compound & symmetry & theory & wavenumber ν̃ of the most intense IR line [cm⁻¹] & I_IR of the strongest band [km/mol] & total integrated IR intensity [km/mol] & highest LO frequency of the IR-active modes [cm⁻¹] \\
\hline
lanthanum gadolinium oxide (La13Gd3O24) & C2, monoclinic & r2SCAN and HSE06 & 295 & 4781 & 36134 & 561 \\